compound & space group & system & theory & remark & result \\
\hline
Ca4GeTe3Se2 & P1, no. 1 & - & DFT (LDA) & doubtful: it includes the strain energy of another functional's geometry & E_f -1.46 eV atom⁻¹ \\
pyrite-type zinc dioxide & - & (110) surface plane, 5.2 Å film & DFT-r2SCAN & - & surface energy per unit area 1.52 J/m^2 \\
Mg3Y2Si3N8 & Pm, no. 6 & - & DFT (LDA) & - & theoretical largest eigenvalue gap in the neighborhood of the Fermi level 1.120 eV; theoretical energy gap between occupied and unoccupied states 1.120 eV \\
Pb3Zn2S5 & C2/m & neutral H interstitial, 30-atom cell, from the pure elements & optPBE-vdW & doubtful: it includes the strain energy of another functional's geometry & ΔEf 1.03 eV \\
irarsite (IrAsS) & P213, no. 198 & - & DFT-HSE06 & - & theoretical bandgap 2.44 eV \\
RhNi7 & Fm-3m, no. 225 & - & DFT-r2SCAN & - & N(E) within ~0.4 eV of EF 1.158 states/eV per atom; spin polarization near the Fermi level -67.00 %; maximum spin magnetic moment on a single atom 0.886 Bohr magnetons \\
Hf2Ta3V2C7 & R3m & P substituting for C (site 3 of 7), 14.3% P & DFT-r2SCAN & - & N(E) within ~0.4 eV of EF 0.434 states/eV per atom \\
TiS2 & P63mc & sheet, 3 layers & optPBE-vdW & - & cleavage energy Ecl 0.36 J/m^2 \\
MnPdCu4 & F-43m & - & HSE03 & - & N(E) within ~0.4 eV of EF 0.302 states/eV per atom; spin polarization near the Fermi level -8.01 %; maximum spin magnetic moment on a single atom 4.538 Bohr magnetons \\
cupric sulfate & P21/m, no. 11 & free-standing 2D crystal, 1 layer & rVV10 & not the ground state & maximum spin magnetic moment on a single atom 0.599 Bohr magnetons \\
ScInCS & P2/m, no. 10 & - & DFT-r2SCAN & - & volume 16.1 Å3/atom \\
LaY2Li3 & P4/mmm, no. 123 & - & DFT-r2SCAN & - & lattice parameter a 3.769 Å; c-axis length 11.59 Å; density 3.405 g cm⁻³; nearest-neighbor distance averaged over all atoms 3.271 Å; avg. distance from Li to its 13 NNs 3.472 Å \\
MoPd6Zn & P4/mmm, no. 123 & neutral missing Zn atom, 32-atom cell & DFT-HSE06 & - & N(E) within ~0.4 eV of EF 0.370 states/eV per atom \\
Mo2VReTe8 & Imm2 & neutral Mo interstitial, 24-atom cell & r²SCAN+rVV10 & doubtful & maximum host-atom displacement 0.508 Å \\
Ba3In5 & P63/mmc, no. 194 & - & DFT-r2SCAN & - & N(E) within ~0.4 eV of EF 0.487 states/eV per atom \\
AgAuPdSn & F-43m, no. 216 & (110) surface plane, 18.4 Å film & DFT-HSE06 & - & N(E) within ~0.2 eV of EF 0.285 states/eV per atom \\